DFT results

* AgAu2 intermetallic in No. 71, dilute Sm dopant: r2SCAN heat of solution of Sm on Ag's site -2.08 eV, heat of solution of Sm on Ag's site at saturation 1.02 eV, change of volume by one atom of Sm on Ag's site 11.8 Å³, binding energy of Sm on Ag's site with a vacancy 0.35 eV